Simulation summary

harmonic transition-state theory on optB88-vdW//rev-vdW-DF2 run on CCHCHCHCHC* → CHCHCHC* + CHC* on Ru/Si-terminated RuSi(110) with the CsCl structure (remark: the same calculation in rev-vdW-DF2 missed its lab check on barriers) finished: log10 of the forward rate constant in s⁻¹ (200 °C) = 0.2, log10 of the forward rate constant in s⁻¹ (300 °C) = 2.5, log10 of the forward rate constant in s⁻¹ (400 °C) = 4.1, log10 of the backward rate constant in s⁻¹ (300 °C, per site at unit coverages) = 9.0
harmonic transition-state theory on rev-vdW-DF2 run on CH3O* → HCHO* + H* on Ni(111) (remark: this method missed its lab check on barriers) finished: log10 of the forward rate constant in s⁻¹ (200 °C) = 5.1, log10 of the forward rate constant in s⁻¹ (300 °C) = 6.4, log10 of the forward rate constant in s⁻¹ (400 °C) = 7.4, log10 of the backward rate constant in s⁻¹ (300 °C, per site at unit coverages) = 7.7